* a-InGaZnO4 at a low density of 4.75 g/cm³, O atom (bonded to 3 In and 1 Zn; 3.38 Å from the defect) at an O vacancy holding one H (charge +1; as H on metal; the missing O was bonded to 1 In, 1 Ga and 1 Zn; nearest metals Zn at 1.8 Å, Ga at 2.2 Å, In at 2.2 Å, Ga at 3.2 Å and Zn at 3.7 Å): DFT-r2SCAN (remark: not checked against measurements; a learned potential made the glass; without the cell's charged background, about 0.2 eV higher per unit of positive charge; with the core hole its sign may differ) O 1s binding energy shift in the initial-state approximation, relative to the O mean in the pristine film 0.14 eV, O 1s binding energy shift in the initial-state approximation, relative to the same atom without the defect 0.15 eV